Calculations on a C atom occupying a Mg lattice site (C_Mg) in ordered Mg0.25Zn0.75Se (P-43m, cubic) (alloy with an ordered atomic arrangement) with DD-RSH-CAM yield a closest carbon–selenium distance, charge state -2 of 1.78 Å and a distance of the C atom from the lattice site, charge -2 of 2.98 Å.